First-principles data

When a primary Al recoil in aluminum oxide Al2O3 (corundum lattice, 190-atom box at 0 K, 15.7 eV transferred to an atom with 6 bonds to O, knock-on direction roughly 3° from [000-1], 61° from heading straight at a bonded atom, Al atom 3.8 Å ahead lying 0.2 Å off the initial line of flight, single simulation) is calculated with PBEsol on r²SCAN geometries (remark: not checked against measurements), the stored defect energy after relaxation is 2.28 eV. We ran HSE06 ΔSCF on r²SCAN geometries on an O atom (neighbours In at 2.07 Å (which has 5 O), In at 2.19 Å (5 O), In at 2.29 Å (5 O), In at 2.43 Å (6 O); 3.05 Å from the defect) at an O vacancy with one H 3.1 Å away (charge -1; as H on metal; the missing O was bonded to 4 In; the metals nearest to the vacant site are In at 1.7 Å, In at 1.9 Å, In at 2.2 Å, In at 3.1 Å and In at 3.7 Å) in amorphous In-Ga-Zn-O (In:Ga:Zn = 10:1:1) (remark: not checked against measurements; a learned potential made the glass; it may ionize in a larger cell; metals trap two of the electrons, and in HSE06 such forms are almost never as stable as charge +1; without the cell's charged background, about 0.2 eV higher per unit of positive charge) and found that its core-electron binding energy shift ΔCEBE of O 1s from the O mean in the defect-free film is 0.13 eV.